DFT results

## Pd2Pb2SeS (P21, monoclinic), 4/4 superlattice
DFT-r2SCAN results
cell volume per atom: 21.6 Å3/atom

## MgZnC (P3m1, trigonal), 3/3 superlattice
DFT-HSE06 results
calculated band gap: 1.20 eV

## Mn2CoIrPt4 (P4/mmm), 1 + 1 superlattice
DFT-PBEsol results
polycrystalline longitudinal sound velocity: 4.846 km/s
transverse sound velocity v_t of the polycrystalline aggregate: 2.663 km/s
elastic Debye temperature θ_D: 369.3 K

## FeCo2Zn (Fm-3m, cubic)
DFT-r2SCAN results
net magnetic moment μ: 1.38 Bohr magnetons per atom

## Mo2CoNi (I4/mmm)
LDA (VWN) results
net magnetic moment μ: 0.00 Bohr magnetons per atom

## AgCdInS3 (Cm, monoclinic)
DFT-HSE06 results
mean nearest-neighbour (NN) distance of silver for a coordination number of 4: 2.574 Å

## NbWS4 (R-3m, rhombohedral), 2/2 superlattice
mTASK results
density of electronic states g(E) within roughly 0.4 eV on either side of the Fermi level: 0.396 states/eV per atom

## NbVCr4 (F-43m), 1 + 1 superlattice
SevenNet-l3i5 (machine-learned potential) results
bulk modulus B: 183 GPa

## AgAuGa2S4 (I-4, tetragonal), 1/1 superlattice
DFT-HSE06 results
calculated band gap: 1.47 eV

## Y2Pt4PbGe (P-3m1, trigonal), 1/1 superlattice
PET-OMat-S (machine-learned potential) results
cell volume per atom: 20.3 Å3/atom

## RbTlF2 (Pmma, orthorhombic), 4/4 superlattice
DFT-HSE06 results
calculated band gap: 2.70 eV

## Cr3Sn (Pm-3n, cubic)
r²SCAN+rVV10 results
cell volume per atom: 13.3 Å3/atom